Task: estimate the HSE06 on r2SCAN geometries result for an O atom (bonded to 1 In, 1 Ga and 2 Zn; 3.02 Å from the defect) at interstitial H (charge -1; as H on metal; nearest metals Zn at 1.6 Å, Zn at 1.7 Å, Zn at 2.5 Å, Zn at 2.9 Å and Zn at 3.1 Å) in amorphous InGaZnO4 of low density (5.53 g/cm³) (remark: such values missed their lab check; a learned potential made the glass; usually not the lowest form at this charge; includes a lasting rearrangement of the glass).
Answer: ¹⁷O quadrupole coupling constant (C_Q) 1.83 MHz